Calculated properties

The band of the bend of OH bonded to Al and Si (mixed with the rock of CH3 bonded to Al; the lower in wavenumber of 2 such; one mode per cell) at the reacting site after the step O-SiMe3* + AlMe3 → O-AlMe2* + SiMe4 (earlier: SiMe3(NMe2) binds at O-H and loses NMe2 as HNMe2) on hydroxylated (101) face of α-cristobalite SiO2 with 4.9 OH nm⁻² present as single silanols (1.6 nm² surface cell) was studied in rev-vdW-DF2 (remark: not checked against measurements; the product may have lower forms; less sure, as it couples to atoms that were held), where its infrared band strength per cell for out-of-plane polarisation equals 5.0 km/mol.

The band of the antisymmetric B-H stretch of BH2 bonded to Ge (one mode per cell) at the reacting site after the step BH3(g) → BH2* + H* (at two bonded surface atoms (bare Ge and bare Ge)) on otherwise H-terminated Si(110) (1.3 nm² surface cell) was studied in r2SCAN+rVV10 (remark: not checked against measurements; the product may have lower forms), where its infrared band strength per cell for out-of-plane polarisation equals 1.9 km/mol.

The band of the antisymmetric W-F stretch of F bonded to W (one mode per cell) at the reacting site after the step O-H* + WF6 → O-WF5* + HF on amorphous InGaZnO4 with 6.9 OH per nm² (1.2 nm² cell) was studied in PBEsol (remark: not checked against measurements; one small patch, and a learned potential made the glass; the product may have lower forms), where its infrared band strength per cell for out-of-plane polarisation equals 5.5 km/mol.

The band of the Hf-N stretch of NH2 bonded to Hf (mixed with the rock of CH3 bonded to N; 2 modes per cell) at the reacting site before the step N-Hf(NH2)(NMe2)2* + NH3 → N-Hf(NH2)2(NMe2)* + HNMe2 (earlier: Hf(NMe2)4 binds at N-H and loses NMe2 as HNMe2, then NH3 replaces the grafted group's NMe2 with NH2, releasing HNMe2) on β-Si3N4(0001) covered with NH2 (6.0 nm⁻²) and NH (6.0 nm⁻²) (1.5 nm² surface cell) was studied in PBEsol (remark: not checked against measurements; less sure, as it couples to atoms that were held; rough, from few k-points), where its in-plane IR intensity per cell (x + y) equals 99 km/mol.

Within PBEsol, the band of the antisymmetric Ga-N stretch of N bonded to three Ga and Mo (the highest in wavenumber of 3 such; one mode per cell) at the reacting site after the step MoO2Cl2 → MoO2Cl* + Cl* on bare GaN(10-10) (1.0 nm² cell) (remark: not checked against measurements; the product may have lower forms) is found to have an infrared band strength per cell for out-of-plane polarisation of 0.2 km/mol.

Within r2SCAN+rVV10, the band of the skeletal bend at C bonded to O and W (mixed with the skeletal bend at W bonded to five C and four Ru; the higher in wavenumber of 2 such; 5 modes per cell) at the reacting site before the step W(CO)5* → W(CO)4* + CO* (earlier: W(CO)6 dissociates at its bond to CO) on pristine Ru(0001) slab (1.0 nm² surface cell) (remark: not checked against measurements) is found to have an infrared band strength per cell for out-of-plane polarisation of 26 km/mol.